compound; case; theory; remark; log10 of the rate constant of the reaction from the adsorbed state in s⁻¹ (250 °C)
a-SiO2 (4.1 OH/nm²); "reaction O-H* + Ru(tmm)(CO)3 → O-Ru(CO)3(tmm·H)* (Ru(tmm)(CO)3 = tricarbonyl(trimethylenemethane)ruthenium) at a full inhibitor layer of pivalic acid (bound by tBuCOOH + OH* → C5H9O2* + H2O; 2.8 per nm²), A = 1.45 nm², P = 10 Pa"; transition-state theory on HSE06-D3(BJ)//r²SCAN+rVV10; "not checked against measurements; one patch of a glass that a learned potential made; the slab has a lower form; with estimated vibrations"; -11.1
(0001) surface of β-Si3N4 with 6.0 OH and 6.0 NH groups per square nanometre; reaction Ru(acac)2(CO)2 → Ru(acac)2(CO)* + CO (Ru(acac)2(CO)2 = bis(acetylacetonato)dicarbonylruthenium), A = 1.50 nm², P = 10 Pa; transition-state theory on optB88-vdW//r²SCAN+rVV10; "r2SCAN+rVV10 missed its lab check on sticking probabilities; a lower path may exist; the saddle may be that of another motion; the slab has a lower form; with estimated vibrations"; -6.0